First-principles data

- tetragonal AlMn2Si (110) [P4/mmm, No. 123], 4.1-Å-thick slab: HISS (remark: doubtful: it includes the strain energy of another functional's geometry) surface energy 0.07 J/m²
- rhombohedral NiPd2Co2 (11-20) [R3m, No. 160], 3.9-Å-thick slab: HSE12s (remark: doubtful: it includes the strain energy of another functional's geometry) surface energy 1.36 J/m²
- tetragonal Al2Zn2Sr (100) [I4/mmm, No. 139], 8.4-Å-thick slab: r2SCAN surface energy 1.05 J/m²
- V5MoMn4 [P4/mmm], (101) surface, 11.3 Å film: PBEsol surface energy 3.57 J/m²
- tetragonal ordered HgS0.5Te0.5 (110) [I-42d, No. 122], 6.6-Å-thick slab: HSE06 (remark: doubtful: it includes the strain energy of another functional's geometry) surface energy 0.17 J/m²
- tetragonal Ni2TaMg (110) [P4/mmm, No. 123], 4.3-Å-thick slab: r2SCAN surface energy 1.69 J/m²
- cubic Zn2ZrMg (110) [Fm-3m, No. 225], 6.9-Å-thick slab: r2SCAN+D3(BJ) surface energy 1.61 J/m²
- cubic TiNaCs2Cl6 (110) [Fm-3m, No. 225], 10.9-Å-thick slab: r2SCAN (remark: doubtful: the reference from which the result counts may be unsound) surface energy 0.17 J/m²
- rhombohedral Hf2CSn (11-20) [R3m, No. 160], 8.2-Å-thick slab: HSEsol (remark: doubtful: it includes the strain energy of another functional's geometry) surface energy 2.35 J/m²
- hexagonal Cu3Ni2Pt (11-20) [P-6m2, No. 187], 5.2-Å-thick slab: r2SCAN surface energy 1.93 J/m²
- tetragonal AgAu4Mn (101) [P4/mmm, No. 123], 6.3-Å-thick slab: HSE06 (remark: not the ground state; doubtful: it includes the strain energy of another functional's geometry) surface energy 1.14 J/m²
- rock-salt SrPo (001), 13.5-Å-thick slab: LDA (remark: doubtful: it includes the strain energy of another functional's geometry) surface energy 0.40 J/m²
- monoclinic ordered Rb0.2Na0.8I (010) [C2/m, No. 12], 9.3-Å-thick slab: HSE06 surface energy 0.17 J/m²
- monoclinic Cu4Ru2La3 (010) [C2/m, No. 12], 6.3-Å-thick slab: HSE06 (remark: doubtful: it includes the strain energy of another functional's geometry) surface energy 0.96 J/m²
- rhombohedral CrV4 (10-11) [R-3m, No. 166], 10.3-Å-thick slab: PBEsol surface energy 3.15 J/m²
- rhombohedral Ni2BaGe (11-20) [R-3m, No. 166], 8.2-Å-thick slab: LDA (remark: doubtful: it includes the strain energy of another functional's geometry) surface energy 1.19 J/m²
- cubic Al2CuNi (110) [Fm-3m, No. 225], 4.1-Å-thick slab: EAM (force field) surface energy 1.20 J/m²
- orthorhombic Co2Sc2Si (100) [Immm, No. 71], 3.8-Å-thick slab: LDA (remark: doubtful: it includes the strain energy of another functional's geometry) surface energy 2.01 J/m²
- tetragonal GaRh2CaGe (100) [I4mm, No. 107], 10.4-Å-thick slab: r2SCAN+SOC (remark: doubtful: it includes the strain energy of another functional's geometry) surface energy 1.59 J/m²
- orthorhombic AlAuCaSr (010) [Amm2, No. 38], 6.5-Å-thick slab: HSE06 (remark: doubtful: it includes the strain energy of another functional's geometry) surface energy 0.67 J/m²
- rhombohedral ZrScN2 (11-20) [R-3m, No. 166], 8.0-Å-thick slab: HSE06 (remark: doubtful: it includes the strain energy of another functional's geometry) surface energy 2.96 J/m²
- RuIrNi2Al4 [R-3m], (11-20) surface, 10.4 Å film: LDA (remark: doubtful: it includes the strain energy of another functional's geometry) surface energy 2.15 J/m²
- orthorhombic Sc2Se (100) [Pnma, No. 62], 7.2-Å-thick slab: r2SCAN surface energy 0.90 J/m²
- monoclinic Sc6GeS5 (010) [C2/m, No. 12], 11.0-Å-thick slab: SevenNet-0 (machine-learned potential) surface energy 0.94 J/m²